First-principles data

We ran LDA on TiHf2NbO8 (P1) and found that its average DOS within approximately ±0.4 eV of the Fermi level is 0.550 states/eV per atom, its spin polarisation in the vicinity of the Fermi level is 19.17 % and its maximum spin magnetic moment on a single atom is 0.258 μB.

We ran HSE06 on aluminum incorporated on the gallium sublattice (Al_Ga) (site 1 of 3) in AuGa4Pd3Sr2 (P-4m2) (site fraction 1/16) and found that its average DOS within approximately ±0.4 eV of the Fermi level is 0.427 states/eV per atom.

We ran r2SCAN+SOC on a neutral hafnium monovacancy (V_Hf) in CHf2Ru6 (Fm-3m) (supercell of 36 atoms) and found that its average DOS within approximately ±0.4 eV of the Fermi level is 1.011 states/eV per atom.

When La4Rh (I41/amd) is calculated with HSE06, the average DOS within approximately ±0.4 eV of the Fermi level is 0.936 states/eV per atom.

When Al4CoIr2Ru5Ti4 (Imm2) (intermediate pair configuration) is calculated with r²SCAN, the average DOS within approximately ±0.4 eV of the Fermi level is 0.238 states/eV per atom and the defect–defect interaction energy (negative if attractive) is 0.168 eV.

We ran vdW-DF2 on a neutral Cu vacancy (next to 4 Al, 3 Cu and 4 Ir) in Ir2Cu3Al3 (P3m1) (32-atom cell) and found that its average DOS within approximately ±0.4 eV of the Fermi level is 0.374 states/eV per atom.

We ran PBEsol on RhAg2F8 (C2/m) and found that its average DOS within approximately ±0.4 eV of the Fermi level is 0.642 states/eV per atom, its spin polarisation in the vicinity of the Fermi level is -32.58 % and its maximum spin magnetic moment on a single atom is 0.771 μB.

When lithium incorporated on the zinc sublattice (Li_Zn) in LaSiZn (P63/mmc) (site fraction 1/12) is calculated with r²SCAN, the average DOS within approximately ±0.4 eV of the Fermi level is 0.561 states/eV per atom.